Within DFT-r2SCAN, ReTa (Pm3̄m, No. 221) is found to have a shear modulus of 160 GPa and a Young modulus of 407 GPa. B2 ScRu (Pm-3m) was studied in DFT-PBEsol, where its shear modulus equals 58 GPa and its Young modulus equals 154 GPa. Measurements on it find a Young's modulus of 155 GPa (B2).